DFT results

## trigonal CrF6PbRb (P3)
r2SCAN+U results
electron mass (in the ab plane): 3.4 m_e
electron mass (along c): 2.4 m_e

## monoclinic Al2NiPt8 (C2/m)
r2SCAN results
remark: metallic, and in good metals electrons carry most of the heat
bulk over shear modulus: 3.38
longitudinal sound speed: 4.31 km/s
transverse sound speed: 1.98 km/s
mean sound speed: 2.24 km/s
Debye temperature: 272 K
minimum lattice thermal conductivity: 0.77 W/(m K)

## monoclinic KOH·H2O (P21/c)
r2SCAN results
mean Bader charge (K): 0.87 e
mean Bader charge (O): -1.34 e
mean Bader charge (H): 0.60 e

## tetragonal BiTiZr2 (P4/mmm)
r2SCAN results
states at Fermi level with spin-orbit coupling: 0.56 per eV per atom

## orthorhombic Al2SSe2 (Imm2)
r2SCAN+rVV10 shifted to the HSE06 gap results
refractive index at long wavelengths: 2.28
electronic permittivity: 5.18
refractive index at 589 nm: 2.37
birefringence at long wavelengths: 0.013
birefringence at 589 nm: 0.013
Abbe number: 20

## Sr2In3Ga4Al (P-4m2)
r2SCAN results
reflectance (450 nm): 63 %
reflectance (550 nm): 59 %
reflectance (633 nm): 60 %
reflectance (650 nm): 60 %

## triclinic Mn3Zr (P1)
r2SCAN results
mean Bader charge (Zr): 1.24 e
mean Bader charge (Mn): -0.41 e

## trigonal CdCl6InRb (P312)
r2SCAN+rVV10 results
distance to the next valence band: 0.00 eV

## C12H4Cl4S4 (P21/c)
r2SCAN+rVV10 results
band centre from the valence band top (filled shells, Cl 3p): -3.51 eV

## IrPtZn2 (P4/mmm)
r2SCAN results
states at the Fermi level per eV per atom of its element (Ir 5d): 0.48
states at the Fermi level per eV per atom of its element (Pt 5d): 0.27
states at the Fermi level per eV per atom of its element (Zn 3d): 0.014

## tetragonal AgHf8Rh3 (P4/mmm)
r2SCAN results
volume: 19.1 Å³/atom

## tetragonal AsCl6NaRb2 (I4/m)
r2SCAN+rVV10 results
mean Bader basin volume (Rb): 28.5 Å³
mean Bader basin volume (Na): 8.6 Å³
mean Bader basin volume (As): 13.6 Å³
mean Bader basin volume (Cl): 32.0 Å³

## PdCl5 (P-1)
r2SCAN+rVV10 results
energy above hull: 50 meV/atom
cohesive energy: 2.29 eV/atom
density: 3.28 g/cm³

## La2Pd3Zn4Sn (P-4m2)
r2SCAN results
colour CIELAB (L*): 80
colour CIELAB (a*): -2
colour CIELAB (b*): 7
colour CIELAB (C*): 7

## orthorhombic PdScZn (Cmcm)
r2SCAN results
remark: metallic, and in good metals electrons carry most of the heat
electronic thermal conductivity by Wiedemann Franz at 300 K: 42 W/(m K)
bulk over shear modulus: 2.47
longitudinal sound speed: 5.00 km/s
transverse sound speed: 2.57 km/s
mean sound speed: 2.87 km/s
Debye temperature: 332 K
minimum lattice thermal conductivity: 0.85 W/(m K)

## monoclinic CaS4Y4 (C2/m)
r2SCAN results
formation energy: -2.03 eV/atom

## Pa(SO4)2Cl (P-3m1)
HSE06 results
theoretical least direct gap: 3.36 eV
theoretical band gap with spin-orbit coupling: 3.02 eV
theoretical least direct gap with spin-orbit coupling: 3.15 eV

## orthorhombic B2GaMn2 (Cmmm)
r2SCAN results
magnetic moment: 0.00 μB/atom

## Pd8In2S (P4/mmm)
r2SCAN results
states at the Fermi level per eV per atom of its element (Pd 4d): 0.23
states at the Fermi level per eV per atom of its element (In 5s): 0.12
states at the Fermi level per eV per atom of its element (In 5p): 0.085
states at the Fermi level per eV per atom of its element (S 3p): 0.46

## rhombohedral GaHoI6Rb2 (R-3)
r2SCAN+rVV10 shifted to the HSE06 gap results
remark: 4f levels left out
onset of direct absorption at 1 per μm: 3.36 eV
theoretical onset above band gap: 0.00 eV
onset of direct absorption at 10 per μm: 3.60 eV
direct absorption at 589 nm: 0.00 per μm
efficiency of an ideal solar cell 0.5 μm thick by direct absorption: 1.9 %

## orthorhombic Sc2Si5W4 (Ibam)
r2SCAN results
mean Bader charge (Sc): 1.52 e
mean Bader charge (W): 0.06 e
mean Bader charge (Si): -0.65 e

## tetragonal CrF7Rb3 (P4/mbm)
r2SCAN+U results
gap slope with pressure: -9.9 meV/GPa
theoretical gap slope with log volume: 0.29 eV
theoretical least direct gap slope with log volume: 0.29 eV
log moment slope with log volume: 0.03
hydrostatic bulk modulus: 29.5 GPa

## monoclinic CdHgS2 (P21/m)
r2SCAN+rVV10 results
energy above hull: 104 meV/atom
cohesive energy: 2.47 eV/atom
density: 6.46 g/cm³
formation energy with spin-orbit coupling: -0.414 eV/atom

## monoclinic Li2PuTe4Y (P2/m)
r2SCAN+rVV10 results
magnetic moment: 0.00 μB/atom

## hexagonal AsBaHSr (P63mc)
r2SCAN+rVV10 results
hole mass (in the ab plane): 2.2 m_e
hole mass (along c): 2.3 m_e

## tetragonal CFeSc2Sn (P4/mmm)
r2SCAN results
permittivity at 633 nm (ε1): 4.2
permittivity at 633 nm (ε2): 14

## Ti4Au2Ga5 (P2/m)
r2SCAN results
electrons per atom (filled shells, Ga 4p): 2.3
band centre from the Fermi level (filled shells, Ga 4p): -3.45 eV

## LaRu2Ga2B (P4/mmm)
r2SCAN results
states at the Fermi level: 0.24 per eV per atom

## tetragonal AsNi7P2 (I4/mmm)
r2SCAN results
mean Bader basin volume (Ni): 10.6 Å³
mean Bader basin volume (As): 14.8 Å³
mean Bader basin volume (P): 12.9 Å³

## russellite Bi2O6W
r2SCAN results
density: 9.28 g/cm³
experimental value: density = 9.5 g/cm³

## triclinic C5H9Al3FN2O12P3 (P-1)
r2SCAN+rVV10 results
electrons per atom (filled shells, N 2p): 3.1
band centre from the valence band top (filled shells, N 2p): -5.69 eV
electrons per atom (filled shells, H 1s): 0.7
band centre from the valence band top (filled shells, H 1s): -5.55 eV
electrons per atom (filled shells, Al 3p): 0.7
band centre from the valence band top (filled shells, Al 3p): -4.96 eV

## orthorhombic Ho2S4Zn (Pnma)
r2SCAN results
hole mass (along a): 0.59 m_e
hole mass (along b): 1.0 m_e
hole mass (along c): 1.1 m_e